Computed values

Q: What does r2SCAN give for a (101)-oriented Ce3Ta2N6 surface (No. 139)?
A: The work function Φ is 2.50 eV.

Task: estimate the Boltzmann equation in the hybrid HSE06 result for CsPt4O8 (C2/m) (remark: without scattering by spins).
Answer: max/min LTC anisotropy at 300 K (DFT-HSE06 + BTE) 58.92, lowest principal lattice thermal conductivity (LTC) at 300 K from an HSE06 phonon BTE calculation 0.72 W m-1 K-1 and HSE06 lattice thermal conductivity κ_lat at 300 K, averaged over x, y and z 23.7 W m-1 K-1

Q: What does r2SCAN give for a (103)-oriented TiTcSn4 surface (No. 140)?
A: The γ_surf is 1.01 J/m².

Q: What does r²SCAN+rVV10 give for a (211)-oriented NdBiAl2O6 surface (No. 44)?
A: The γ_surf is 1.63 J/m².

Q: What does r2SCAN give for V4Si2C (No. 55)?
A: The compression modulus is 207 GPa.

Task: estimate the r2SCAN result for V2SiC (No. 194).
Answer: r2SCAN electron-phonon resistivity at 300 K in the lowest-resistivity direction 21.59 uOhm cm

Q: What does AMSET (on r²SCAN's bands) give for trechmannite (AgAsS2)?
A: The photodiode electron mobility μn is 13.1 cm²/Vs and the mobility μp of holes in the photodiode material is 7.9 cm²/Vs.

Task: estimate the r²SCAN+rVV10 result for CdZnSe2 (No. 115).
Answer: E_f -0.76 eV/atom

Q: What does strained cells' levels (r²SCAN, without spin-orbit coupling) give for Mg2HgTe3 (Cc)?
A: The electron deformation potential is 3.9 eV.

Task: estimate the Boltzmann equation in r²SCAN+rVV10 result for Sn2Te5 (No. 12).
Answer: r2SCAN BTE mode-averaged phonon linewidth normalized by frequency at 300 K 3.98 %

Task: estimate the r2SCAN result for a (130)-oriented Ca4ZnO5 surface (No. 79).
Answer: IP 4.19 eV

Task: estimate the BSE on r²SCAN result for Ca4YO(BO3)3 (No. 8).
Answer: oxygen K-edge XANES linear dichroic signal 2.40 Mb and Bethe-Salpeter exciton binding energy Eb of the first O 1s absorption peak 0.7 eV

Q: What does HSE06 give for YBiSe3 (No. 160)?
A: The theoretical minimum direct band gap is 1.70 eV and the bandgap calculated with spin–orbit coupling (SOC) is 0.85 eV.

Task: estimate the r²SCAN+rVV10, with independent particles result for HfZr2O (Pnna).
Answer: imaginary refractive index k of the film at 193 nm 1.91, 193 nm refractive index (RI) of the film 1.44 and film thickness required to reach an optical density of 3 at 193 nm 57 nm

Q: What does the Bethe-Salpeter equation for an X-ray absorption spectrum (on r²SCAN's bands) give for gamma-Na2BeF4 (Pnma)?
A: The σ_abs at the first Be K-edge XAS peak (BSE) is 9.60 Mb.

Q: What does Boltzmann equation in r²SCAN+rVV10 give for CdIn2Se4 (No. 164)?
A: The mode-averaged phonon linewidth normalized by frequency at 300 K in r2SCAN with van der Waals corrections is 9.9 %.

Q: What does r2SCAN give for YRhSn (No. 189)?
A: The shear modulus of elasticity is 45 GPa and the Young's modulus of elasticity is 119 GPa.

Task: estimate the r2SCAN result for a (01-15)-oriented HgZnS2 surface (No. 160) (remark: may be polar).
Answer: γ_surf 0.43 J/m²

Q: What does r²SCAN+rVV10 give for orthorhombic MoGe2?
A: The E_f is -0.18 eV/atom.

Q: What does HSE06 give for LiNbO3-type ZnSnO3 (No. 161) (temperature: 300)?
A: The lattice thermal conductivity (LTC) along the highest-LTC direction, HSE06-BTE, 300 K is 8.33 W m-1 K-1, the orientation-averaged phonon thermal conductivity at 300 K excluding phonon-isotope scattering (BTE with the HSE06 hybrid functional) is 7.78 W m-1 K-1, the proportion of heat-carrying phonon scattering due to 4-phonon interactions at 300 K (Peierls-Boltzmann equation, HSE06 hybrid functional) is 14.0 %, the MFP below which phonons contribute 50% of κ_lat at 300 K (HSE06, BTE) is 55.8 nm, the a-axis lattice thermal conductivity at 300 K (BTE, HSE06) is 7.37 W m-1 K-1 and the lattice thermal conductivity along the b axis at 300 K from the Boltzmann transport equation with HSE06 is 7.37 W m-1 K-1.

Q: What does Boltzmann equation in the hybrid HSE06 give for Ca4HgSe5 (No. 160)?
A: The coherence fraction κC/κL at 300 K (HSE06, BTE) is 10.20 %, the max/min LTC anisotropy at 300 K (DFT-HSE06 + BTE) is 3.05, the lowest principal lattice thermal conductivity (LTC) at 300 K from an HSE06 phonon BTE calculation is 0.59 W m-1 K-1, the HSE06 mean relative line width of the phonon modes at 300 K from the Peierls-Boltzmann equation is 7.28 %, the mean phonon thermal conductivity at 300 K from Boltzmann transport with the HSE06 hybrid functional is 1.39 W m-1 K-1 and the isotropically averaged κph for 20 nm grains at 300 K at the HSE06 level is 0.966 W m-1 K-1.

Task: estimate the r2SCAN result for BaGdCuO2(BO3) (No. 100).
Answer: shear modulus of elasticity 64 GPa and Young's modulus of elasticity 163 GPa

Task: estimate the r2SCAN result for the (0001) surface plane of fluorcaphite (SrCa4(PO4)3F) (remark: may be polar).
Answer: γ_surf 1.47 J/m²

Task: estimate the r2SCAN result for TiMoAl6 (No. 123).
Answer: net spin moment 0.00 μB/atom